At the DFT (r2SCAN) level, K6O(OH)4 in P6_3mc, #186 shows a magnetic moment of 0.00 μ_B/atom.
At the DFT (r2SCAN) level, Ni4ZnGa3 in Im-3m, #229 shows a calculated density of 8.94 g/cm3, a formation energy with respect to competing phases of 21 meV atom⁻¹, a cohesion energy of 3.93 eV per atom and a DOS at the Fermi level of 0.48 per eV per atom.
According to RPBE, a (0001)-oriented surface of Nb2GeC MAX phase has a CO adsorption energy using the revised PBE functional of Hammer, Hansen and Nørskov of -2.03 eV.
At the DFT (r2SCAN) level, a (100)-oriented surface of MoFeSn in F-43m, #216 (spin-restricted) (remark: may be polar) shows a surface energy per unit area of 2.52 J/m2.
At the DFT (r2SCAN) level, Sr7GeN6 in Pbcn, #60 shows a calculated density of 4.87 g/cm3, a formation energy with respect to competing phases of -12 meV atom⁻¹ and a cohesion energy of 3.99 eV per atom.
At the RPBE against the same mixture relaxed again level, Cr2SnF8 in P-1, #2 (compare: mixture) shows a RPBE reaction energy for formation from the competing phases of -4 meV atom⁻¹.
According to r2SCAN+rVV10, In3Ga3As2Se6 in P2, #3 has a calculated density of 5.21 g/cm3, a formation energy with respect to competing phases of 33 meV atom⁻¹ and a cohesion energy of 3.39 eV per atom.
According to DFT (r2SCAN), Sc3Al in P4/mmm has an E_f of -0.23 eV per atom.
According to DFT-PBEsol, Ti3P-type Ta3Si has a shear elastic modulus of 93 GPa and a Young modulus of 245 GPa.
According to r2SCAN+rVV10, against HSE06's band edges, H_{i} in HgZn2BeTe4 in I-42m, #121 has a donor ionization energy ΔE_D from the conduction band edge of 1.05 eV, an acceptor ionisation energy (E_A − E_V) of 0.95 eV, a depth of the defect's deepest level from the nearer band edge of 0.95 eV and a formation energy of interstitial H⁺ with the Fermi level at the valence band maximum of 1.14 eV.
According to DFT (r2SCAN), Na2La2AlV2O10 in I4/mmm, #139 (face: (0 0 1)) has a Wulff area fraction of the main facet family of 58 %, an elongation of the Wulff shape of 1 and an A({001})/A_total from the Wulff construction of 58 %.
According to DFT (r2SCAN), M'-type YTaO4 (remark: without LO-TO splitting) has a highest Γ-point phonon frequency of 811 cm-1. As measured, it has a highest zone-centre phonon of 818 cm⁻¹ (M' (modified monoclinic), powder, Raman-active modes only, Raman spectroscopy).